DFT results

| Formula | Symmetry | Case | Method | Result |
|---|---|---|---|---|
| BiLiO2 | P4mm | +4.5% (100) biaxial strain, out-of-plane dimension fixed | PBE+D3(BJ) | εs 23 |
| ordered In0.5Ga0.5As0.5Sb0.5 | R3m | +2% isotropic strain within the (0001) plane | DFT (r2SCAN) | mean density of states in a window of roughly ±0.2 eV centred on EF 0.071 states/eV per atom |